First-principles data

DFT-r2SCAN predicts that ScNiP in Pnma has a Sc 3d PDOS per atom integrated over occupied states of 2.0, a centroid of the occupied Sc 3d PDOS (E$_{F}$ = 0) of -3.00 eV, a Ni 3d PDOS per atom integrated over occupied states of 8.9, a centroid of the occupied Ni 3d PDOS (E$_{F}$ = 0) of -2.47 eV, a P 3p PDOS per atom integrated over occupied states of 4.0 and a centroid of the occupied P 3p PDOS (E$_{F}$ = 0) of -4.72 eV.